Simulation summary

compound  symmetry  system  theory  remark  Q (V_Si mechanism, equilibrium, Co-rich, from the most stable site) [eV]  Q (V_Si mechanism, equilibrium, Si-rich, from the most stable site) [eV]
CoSi2  Fm-3m  dissolved Be, rich limits set by the pure elements or spontaneous vacancies, ignoring other compounds  optB86b-vdW on r²SCAN geometries  the same calculation in r2SCAN missed its lab check; this route is in doubt  2.99  4.53